Computed values

Q: What does r²SCAN give for tetragonal (P42/nmc) ZrO₂ with N on 3.12% and Cl on 3.12% of the anion sites (Zr₃₂O₆₀N₂Cl₂ periodic cell, no epitaxial constraint, relaxed lattice) (remark: not checked against measurements; the tetragonal cell is distorted, and is tetragonal only on average)?
A: The one third of the trace of the optical dielectric tensor is 5.15.

Q: What does PBEsol give for the tetragonal (P42/nmc) phase of HfO₂ doped with Na on 6.25% of cation sites, with 4.69% of the O sites vacant for charge compensation (no applied stress, one SQS realization with cell contents Hf₃₀Na₂O₆₁) (remark: not checked against measurements; the tetragonal cell is distorted, and is tetragonal only on average)?
A: The one third of the trace of the optical dielectric tensor is 4.94.